PBE+D3(BJ) run on 1T-HfS2 (space group P-3m1), +3.38% shear strain between [1-100] and [0001] finished: m_h* (harmonic average over directions) = 0.644 m₀, E(ε) − E(0) = 0.888 meV/atom, shear component of the stress tensor = 0.367 GPa
DFT (r2SCAN) run on cubic BSb finished: m_h* (harmonic average over directions) = 0.194 m₀
DFT (LDA) run on GeSi2O6 (space group C222), external pressure of 3 GPa (remark: doubtful) finished: m_h* (harmonic average over directions) = 2.486 m₀
PBE+D3(BJ) run on demicheleite-(Cl) (BiSCl) (space group Pnma), external pressure of 1.5 GPa finished: m_h* (harmonic average over directions) = 0.619 m₀